{"compound": "SiO2(101) surface (α-cristobalite) bearing 4.9 OH/nm² as single silanols", "system": "reaction O-Fe(C5H5)* + NH3 → O-Fe(NH2)* + CpH (co-reactant's ligand exchange; following O-H* + FeCp2 → O-Fe(C5H5)* + CpH; the grafted Fe is bonded to one O and one OH of the surface), 1.63 nm² simulation cell", "method": "transition-state theory on HSE06-D3(BJ)//r²SCAN+rVV10", "remark": "r2SCAN+rVV10 missed its lab check on barriers; a lower path may exist; the products lie above the transition state", "log10 of the gas-surface reaction rate in s⁻¹ per free site at a reactant gas pressure of 1 Torr and 200 °C": -3.6, "log10 of the gas-surface reaction rate in s⁻¹ per free site at a reactant gas pressure of 1 Torr and 300 °C": -2.6, "log10 of the gas-surface reaction rate in s⁻¹ per free site at a reactant gas pressure of 1 Torr and 400 °C": -1.9, "log10 of the rate coefficient in s⁻¹ for crossing the barrier out of the adsorbed state at 100 °C": -6.7, "log10 of the rate coefficient in s⁻¹ for crossing the barrier out of the adsorbed state at 200 °C": -2.7, "log10 of the rate coefficient in s⁻¹ for crossing the barrier out of the adsorbed state at 300 °C": -0.1}
{"compound": "Si(110):H (1 H per top Si)", "system": "etch step (*Si)(*SiH)2Si(OH) + HF(g) → (*SiH)2SiF(OH) + *SiH (HF breaking the Si-Si back bond), lateral cell size: 1.25 nm²", "method": "transition-state theory on HSE06-D3(BJ)//r²SCAN+rVV10", "remark": "r2SCAN+rVV10 missed its lab check on barriers", "log₁₀[r(1 Torr, 25 °C)/s⁻¹] for reaction from the gas phase (r per free site)": -24.5, "log₁₀[r(1 Torr, 250 °C)/s⁻¹] for reaction from the gas phase (r per free site)": -12.5, "log₁₀[r(1 Torr, 600 °C)/s⁻¹] for reaction from the gas phase (r per free site)": -6.1, "common logarithm of the rate coefficient in s⁻¹ for crossing the barrier from the adsorbed state at 25 °C": -21.5, "common logarithm of the rate coefficient in s⁻¹ for crossing the barrier from the adsorbed state at 250 °C": -6.9, "common logarithm of the rate coefficient in s⁻¹ for crossing the barrier from the adsorbed state at 600 °C": 0.9}
{"compound": "(0001) surface of β-Si3N4 terminated by NH2 (6.0 nm⁻²) and NH (6.0 nm⁻²)", "system": "etch step (*N)2SnF2 + HF(g) → (*N)SnF3···*NH (HF adding across the Sn-N back bond; once the site has reacted with 1 HF; Sn in place of the reacting Si atom; the site also has a dative bond to *NH2), lateral cell size: 1.50 nm²", "method": "transition-state theory on RPBE//r²SCAN+rVV10", "remark": "r2SCAN+rVV10 missed its lab check on barriers", "log₁₀[r(1 Torr, 250 °C)/s⁻¹] for reaction from the gas phase (r per free site)": 1.3, "log₁₀[r(1 Torr, 600 °C)/s⁻¹] for reaction from the gas phase (r per free site)": 1.6, "common logarithm of the rate coefficient in s⁻¹ for crossing the barrier from the adsorbed state at 25 °C": 3.5, "common logarithm of the rate coefficient in s⁻¹ for crossing the barrier from the adsorbed state at 250 °C": 7.3, "common logarithm of the rate coefficient in s⁻¹ for crossing the barrier from the adsorbed state at 600 °C": 9.4}
{"compound": "Ge(100)-(2×1):H, one H per surface dimer atom", "system": "reaction Ge-H* + Si2Cl6 → Ge-Cl* + SiH(SiCl3)Cl2 (ligand's swap with surface hydrogen; SiCl3 = trichlorosilyl), 1.28 nm² simulation cell", "method": "transition-state theory on r²SCAN+rVV10", "remark": "not checked against measurements", "log10 of the gas-surface reaction rate in s⁻¹ per free site at a reactant gas pressure of 1 Torr and 100 °C": -12.1, "log10 of the gas-surface reaction rate in s⁻¹ per free site at a reactant gas pressure of 1 Torr and 200 °C": -9.5, "log10 of the gas-surface reaction rate in s⁻¹ per free site at a reactant gas pressure of 1 Torr and 300 °C": -7.7, "log10 of the gas-surface reaction rate in s⁻¹ per free site at a reactant gas pressure of 1 Torr and 400 °C": -6.5, "log10 of the rate coefficient in s⁻¹ for crossing the barrier out of the adsorbed state at 100 °C": -5.5, "log10 of the rate coefficient in s⁻¹ for crossing the barrier out of the adsorbed state at 200 °C": -1.7}